First-principles data

formula, system, functional, result
[HfF5(OH)]2− in water, "octahedral, singlet", ωB97M-V/SMD//B3LYP-D4 with no outer waters, minimum Hf–F Wiberg bond order 0.56; highest Wiberg bond index (WBI) between Hf and F 0.59; Wiberg bond order of the Hf–hydroxide bond 0.69
[HfF5(H2O)2]− in water, "pentagonal bipyramidal, singlet", ωB97M-V/SMD//B3LYP-D4 with no outer waters, minimum Hf–F Wiberg bond order 0.54; highest Wiberg bond index (WBI) between Hf and F 0.61; Hf–OH₂ bond order (Wiberg) 0.30
[HfF3(OH)2(H2O)]− in water, "octahedral, singlet", ωB97M-V/SMD//B3LYP-D4 with no outer waters, minimum Hf–F Wiberg bond order 0.58; highest Wiberg bond index (WBI) between Hf and F 0.61; minimum Hf–OH Wiberg bond order 0.72; largest Hf–O(hydroxo) Wiberg bond index 0.80; Hf–OH₂ bond order (Wiberg) 0.28